Calculated properties

trigonal ordered Hf1.5Zr0.5S [#164]
functional: r2SCAN+SOC
remark: doubtful: it includes the strain energy of another functional's geometry
formation energy referenced to the P-3m1 phases of Zr2S and Hf2S: 2.784 meV/atom